Computed values

With optB88-vdW, we obtain for ZnCd$_3$O$_4$ (Pm, no. 6) (+3.6% shear strain between [001] and [010]) an energy relative to the unstrained cell of 1.130 meV/atom and a shear stress of 0.666 GPa.